First-principles data

r2SCAN meta-GGA run on AuCd2AlS4 (space group I-42m) finished: volume = 23 Å³ per atom
DFT (PBEsol) run on Sc5AgS8 (space group F-43m) (remark: doubtful) finished: mean electronic relative permittivity = 7.788, mean lattice thermal conductivity at 300 K = 2.697 W/(m K), mean lattice thermal conductivity at 300 K with a single isotope of each element = 2.701 W/(m K), long-wavelength refractive index (mean over directions) = 2.791